Crystal  Symmetry  Method  Minimum optical phonon frequency ω_min at the Γ point (imaginary modes negative) [cm^-1]
Li2MgGa  Fm-3m  HSE06  150.5